DFT results

DFT (r2SCAN) predicts that YMgCu$_{10}$ (Pmmm) has a magnetization M of 0.0 μ_B/atom.

DFT (r2SCAN) predicts that the neutral V$_\text{Zn}$ defect in LaPt$_{2}$Zn$_{4}$ (P4$_{2}$/mnm) has a change in net spin moment caused by a single vacancy of 0.00 μB.

r2SCAN+rVV10 gives a Ga$_{7}$SbP$_{8}$Se$_{32}$(001) slab (I222) a specific surface energy of 0.2 J/m2.

DFT (r2SCAN) gives Sc$_{3}$TaN$_{4}$ (Cmmm) a modulus of rigidity of 187 GPa and a Young's modulus of 449 GPa.

r2SCAN+rVV10 predicts that Sn5Se4 (P21/c) has a B$_{0}$ of 28 GPa.

hybrid DFT (HSE06) gives MgSnF$_{6}$ (R$\bar{3}$) a calculated smallest direct gap of 7.80 eV.

hybrid DFT (HSE06) gives stannite-type Cu$_{2}$CdSiTe$_{4}$ a calculated band gap E$_{g}$ of 1.3 eV.

r2SCAN+rVV10 predicts that Zr$_{2}$SeS$_{2}$ (Fddd) has an average surface energy of the equilibrium crystal shape of 0.79 J/m2, a percentage area of the main crystallographic form in the equilibrium habit of 36 %, an equilibrium crystal shape (ECS) flatness of 1.021, an elongation of the equilibrium morphology of 1.16 and a formation energy of a 5 nm nanoparticle of -1.642 eV atom⁻¹.